First-principles data

Within PBE, BaSr$_{3}$In$_{2}$Ta$_{2}$O$_{12}$ (I4mm, no. 107) (remark: doubtful: the cell and its end members may not have kept one structure) is found to have a mixing enthalpy with respect to P4/mmm Ba$_{2}$InTaO$_{6}$ and P4/mmm Sr$_{2}$InTaO$_{6}$ of 0.304 meV/atom.